Calculations on CdZn$_{7}$As$_{8}$O$_{28}$ (space group P1, No. 1) with PBEsol yield a bulk modulus K of 105 GPa.